{"formula": "TaNb", "sg": "Cmmm", "case": "(201) surface", "xc": "r2SCAN", "surface energy per unit area [J/m^2]": 2.6}
{"formula": "langasite-type calcium gallogermanate(10-10) surface", "xc": "r2SCAN", "remark": "perhaps lowered by a distortion", "surface energy per unit area [J/m^2]": 1.3}
{"formula": "Ga7BN8(023) surface", "sg": "No. 8", "xc": "r2SCAN", "surface energy per unit area [J/m^2]": 1.7}
{"formula": "Ho3Cu3AlSi2", "sg": "Amm2", "case": "(001) surface", "xc": "r2SCAN", "surface energy per unit area [J/m^2]": 1.6}
{"formula": "Ag2CdSnSe4", "sg": "Pm", "case": "(10-2) surface", "xc": "r²SCAN+rVV10", "remark": "perhaps lowered by a distortion", "surface energy per unit area [J/m^2]": 0.4}
{"formula": "ordered K0.5Li0.5Ba0.5Ca0.5H3(100) surface", "sg": "No. 216", "xc": "r2SCAN", "remark": "may be polar", "surface energy per unit area [J/m^2]": 0.5}
{"formula": "hexagonal tungsten silicide(11-21) surface", "sg": "No. 180", "xc": "r²SCAN+rVV10", "surface energy per unit area [J/m^2]": 2.3}
{"formula": "AlBe3CuO5(10-11) surface", "sg": "No. 166", "xc": "r2SCAN", "remark": "may be polar", "surface energy per unit area [J/m^2]": 1.6}
{"formula": "NiYP2(103) surface", "sg": "No. 119", "case": "treated as non-magnetic", "xc": "r2SCAN", "surface energy per unit area [J/m^2]": 1.3}
{"formula": "SiB6CP6", "sg": "R3m", "case": "(0001) surface", "xc": "r²SCAN+rVV10", "surface energy per unit area [J/m^2]": 2.6}
{"formula": "La2Th3O", "sg": "C2/m", "case": "(11-2) surface", "xc": "r2SCAN", "surface energy per unit area [J/m^2]": 0.9}
{"formula": "SrRb2F4(010) surface", "sg": "No. 55", "xc": "r²SCAN+rVV10", "surface energy per unit area [J/m^2]": 0.4}
{"formula": "Zr3Ta2N4", "sg": "P63/mmc", "case": "(10-10) surface", "xc": "r2SCAN", "surface energy per unit area [J/m^2]": 2.4}
{"formula": "Sm2Pr3Ge3(102) surface", "sg": "No. 108", "xc": "r2SCAN", "surface energy per unit area [J/m^2]": 1.0}
{"formula": "Ga6La(101) surface", "sg": "No. 63", "xc": "r2SCAN", "surface energy per unit area [J/m^2]": 0.8}
{"formula": "K5C2N4Br(211) surface", "sg": "No. 139", "xc": "r²SCAN+rVV10", "remark": "may be polar", "surface energy per unit area [J/m^2]": 0.5}